crystal, system, theory, remark, core-level Sc 2p3/2 binding-energy shift (relative to Sc bonded to 15 C in gaseous ScCp3) [eV]
gaseous tris(methylcyclopentadienyl)scandium (Sc(MeCp)3), "Sc atom (bonded to 15 C), one molecule in free space", PBEsol ΔSCF on r²SCAN+rVV10 geometries, "its lab check passed, but lacked some of these elements; less sure for a transition metal in a compound", -0.36